Computed values

With DFT (PBE), we obtain for ZrTiSi2 [Pmn2_1] a formation enthalpy of -0.84 eV per atom. With MACE-MPA-0 (machine-learned potential), we obtain for SrCaSn [Pnma] a formation enthalpy of -0.68 eV per atom.